## BaPtS3 (space group P63/mmc, No. 194)
r2SCAN shifted to the HSE06 gap results
RI (long-wavelength limit): 2.87
high-frequency relative permittivity: 8.25
refractive index at 589 nm: 3.48
long-wavelength refractive-index anisotropy: 0.230
optical birefringence at 589 nm: 0.344
direct absorption onset at α = 1 μm⁻¹: 2.20 eV

## LiSr2TcH6 (space group P-3m1)
r2SCAN shifted to the HSE06 gap results
RI (long-wavelength limit): 2.17
high-frequency relative permittivity: 4.73
refractive index at 589 nm: 2.29
long-wavelength refractive-index anisotropy: 0.080
optical birefringence at 589 nm: 0.098
Abbe number: 12

## Na2LiGdI6 (space group C2)
r2SCAN+rVV10 shifted to the HSE06 gap results
RI (long-wavelength limit): 1.90
high-frequency relative permittivity: 3.60
refractive index at 589 nm: 1.95
long-wavelength refractive-index anisotropy: 0.015
optical birefringence at 589 nm: 0.018
Abbe number: 26

## CuBSeS (space group I212121, No. 24)
r2SCAN shifted to the HSE06 gap results
RI (long-wavelength limit): 2.77
high-frequency relative permittivity: 7.66
refractive index at 589 nm: 2.95
long-wavelength refractive-index anisotropy: 0.056
optical birefringence at 589 nm: 0.071
direct absorption onset at α = 1 μm⁻¹: 3.12 eV

## Rb3Sc3TiS8 (space group R-3m, No. 166)
r2SCAN+rVV10 shifted to the HSE06 gap results
RI (long-wavelength limit): 2.40
high-frequency relative permittivity: 5.74
refractive index at 589 nm: 2.85
long-wavelength refractive-index anisotropy: 0.238
optical birefringence at 589 nm: 0.637
direct absorption onset at α = 1 μm⁻¹: 2.07 eV

## KLaSiS4 (space group P21/m)
r2SCAN+rVV10 shifted to the HSE06 gap results
RI (long-wavelength limit): 2.18
high-frequency relative permittivity: 4.73
refractive index at 589 nm: 2.26
long-wavelength refractive-index anisotropy: 0.071
optical birefringence at 589 nm: 0.087
Abbe number: 19

## Na2Pb3US6 (space group C2/m, No. 12)
r2SCAN+rVV10 shifted to the HSE06 gap results
RI (long-wavelength limit): 2.53
high-frequency relative permittivity: 6.42
refractive index at 589 nm: 2.68
long-wavelength refractive-index anisotropy: 0.117
optical birefringence at 589 nm: 0.146
direct absorption onset at α = 1 μm⁻¹: 2.61 eV

## KIn2F8 (space group C2/m, No. 12)
r2SCAN shifted to the HSE06 gap results
RI (long-wavelength limit): 1.59
high-frequency relative permittivity: 2.53
refractive index at 589 nm: 1.63
long-wavelength refractive-index anisotropy: 0.233
optical birefringence at 589 nm: 0.298
Abbe number: 16

## (H3O)FeMo2O8·2H2O (space group P1, No. 1)
r2SCAN+U+rVV10 shifted to the HSE06 gap results
RI (long-wavelength limit): 1.91
high-frequency relative permittivity: 3.63
refractive index at 589 nm: 1.96
long-wavelength refractive-index anisotropy: 0.101
optical birefringence at 589 nm: 0.117
Abbe number: 25

## K2TlSbCl6 (space group R3, No. 146)
r2SCAN+rVV10 shifted to the HSE06 gap results
RI (long-wavelength limit): 1.90
high-frequency relative permittivity: 3.61
refractive index at 589 nm: 1.99
long-wavelength refractive-index anisotropy: 0.026
optical birefringence at 589 nm: 0.030
Abbe number: 13

## C12H14O7 (space group P21, No. 4)
r2SCAN+rVV10 shifted to the HSE06 gap results
RI (long-wavelength limit): 1.62
high-frequency relative permittivity: 2.62
refractive index at 589 nm: 1.64
long-wavelength refractive-index anisotropy: 0.079
optical birefringence at 589 nm: 0.084
Abbe number: 54

## CaAg2InCl8 (space group P2/m, No. 10)
r2SCAN+rVV10 shifted to the HSE06 gap results
RI (long-wavelength limit): 2.76
high-frequency relative permittivity: 7.61
refractive index at 589 nm: 2.05
long-wavelength refractive-index anisotropy: 2.005
optical birefringence at 589 nm: 0.477
direct absorption onset at α = 1 μm⁻¹: 0.73 eV